Calculated properties

DFT-HSE06 predicts that the (100) surface of TiNbMoCo (Imm2) (9.6 Å film) has a computed E_g of 0.00 eV.

DFT-r2SCAN predicts that tetragonal Nb-Ir-Rh compound NbIr2Rh (P4/mmm) has a lattice parameter a of 3.896 angstrom and a unit-cell parameter c of 3.874 angstrom.

MS-PBEl predicts that a neutral Ni vacancy in MnNi2Al4 (R-3m) (28-atom cell) has a D(E) averaged from about 0.4 eV below to about 0.4 eV above E_F of 0.437 states/eV per atom, a spin polarisation near the Fermi level of -27.70 %, a total spin magnetic moment of the cell of 11.3 μB and a largest on-site spin moment of 3.109 μB.

MACE-MPA-0 (machine-learned potential) gives orthorhombic Sc2FeSiGe (Imm2) a cell volume per atom of 16.7 Å³/atom.

r²SCAN+rVV10+SOC predicts that the (010) face of monoclinic ordered Sc0.75Ga0.25N (C2/m) (4.7 Å film) has a computed lowest direct band-gap energy E_dir of 0.782 eV.

DFT-r2SCAN gives the (10-10) face of hexagonal Y-Pt-In-Sn compound Y3PtIn3Sn2 (P-62m) (6.5 Å film) a specific surface energy of 0.78 J m-2.

DFT-r2SCAN gives the (110) surface of NbRhCuIn (F-43m) (6.7 Å film) an average nearest-neighbour interatomic distance of 2.633 angstrom, a separation of the film's two opposite outermost atomic planes of 4.931 angstrom and a shortest interatomic distance of 2.568 angstrom.

PBEsol+U+D3(BJ) predicts that the (100) surface of Li5CuO4 (P-1) (13.2 Å film) (remark: doubtful: it includes the strain energy of another functional's geometry) has a specific surface energy of 1.21 J m-2.

DFT (LDA) predicts that an indium dopant on a tin site (site 1 of 4) in orthorhombic Ni-Ag-Sn compound NiAg11Sn4 (Pmm2) (1 in 8) has a D(E) averaged from about 0.4 eV below to about 0.4 eV above E_F of 0.329 states/eV per atom.

DFT-PBEsol predicts that the (010) face of monoclinic osmium bismuth selenide OsBiSe (P21/c) (16.0 Å film) has a specific surface energy of 1.10 J m-2.

HSEsol gives Se substituting for Sb (site 1 of 2) in In3GaSb4 (C2) (1 in 12) a D(E) averaged from about 0.4 eV below to about 0.4 eV above E_F of 0.352 states/eV per atom.

DFT-r2SCAN predicts that hexagonal Ir-Co compound IrCo11 (P-6m2) has a D(E) averaged from about 0.4 eV below to about 0.4 eV above E_F of 0.842 states/eV per atom, a spin polarisation near the Fermi level of -59.56 % and a largest on-site spin moment of 1.868 μB.

WC predicts that a neutral Pt-on-La antisite in La3Pt2In3 (P-62m) (24-atom cell, from the pure elements) (remark: doubtful: it includes the strain energy of another functional's geometry) has an E_form of 2.52 eV.

DFT-PBEsol predicts that a neutral phosphorus vacancy in rhombohedral BSiPN4 (R3) (49-atom cell) has a total spin magnetic moment of the cell of 1 μB and a largest on-site spin moment of 0.157 μB.

DFT-r2SCAN gives Cd4S3Se (P3m1) a lattice parameter a of 4.210 angstrom and a unit-cell parameter c of 13.71 angstrom.

HISS predicts that Cs3AgF4 (Immm) has a computed E_g of 4.87 eV.

r²SCAN+rVV10 predicts that the (10-11) face of omega-Ti (6.8 Å film) has a vacuum work function of 4.14 eV. As measured, Ti (P63/mmc) has a work function of 4.33 eV (clean surface in vacuum).

DFT-HSE06 gives the (11-20) face of rhombohedral ordered Sn0.25Ge0.75S0.5Se0.5 (R3m) (5.9 Å film) a computed lowest direct band-gap energy E_dir of 1.088 eV.

DFT-r2SCAN predicts that a neutral zinc vacancy (site 3 of 3) in orthorhombic Sr-Au-Zn compound Sr4AuZn3 (Pmm2) (32-atom cell) has a largest atomic shift in the host crystal of 0.156 angstrom.

EAM (force field) predicts that FeCo4PdPt5Cu (Pm) has a cell volume per atom of 12.9 Å³/atom.

DFT-r2SCAN predicts that the (10-10) face of trigonal Ni-Ag-Cu compound NiAgCu4 (P-3m1) (9.0 Å film) has a magnetic moment per atom of 0.09 μB per atom.

DFT-r2SCAN predicts that a neutral nickel vacancy (next to 8 Al) in tetragonal Ir-Ni-Cu-Al compound IrNi3CuAl5 (P4mm) (40-atom cell, from the pure elements) has an E_form of 1.20 eV.

DFT-r2SCAN gives tetragonal Hf-Ru-Co compound Hf5Ru4Co (P4/mmm) a cell volume per atom of 16.6 Å³/atom.

HISS gives the (100) face of monoclinic titanium nickel nitride Ti6Ni2N (C2/m) (15.1 Å film) a D(E) averaged from about 0.2 eV below to about 0.2 eV above E_F of 0.481 states/eV per atom.